Computed values

We ran HSE06 on a W-on-Si substitution (W_Si) in 4H-silicon carbide (4H polytype, charge 0, spin 1, on the quasi-cubic site of Si, about C3v symmetry) and found that its spin population summed over all C atoms is 0.29 electrons, its spin population summed over all Si atoms is 0.30 electrons and its spin population summed over all W atoms is 1.41 electrons.